Simulation summary

When a S_O-N_O pair in zincite (ZnO) (charge 0, spin 1/2, about Cs symmetry, nucleus: Zn with 2 O at 1.95 Å, 1 N at 1.98 Å and 1 S at 2.26 Å, 1.98 Å from the atom with the most spin) is calculated with DD-PBE0 on HSE06 geometries (remark: the isotropic part lacks core polarization), the isotropic hyperfine coupling constant of ⁶⁷Zn is -18.3 MHz and the axial hyperfine parameter b(⁶⁷Zn) (where A∥ = a + 2b) is 6.41 MHz.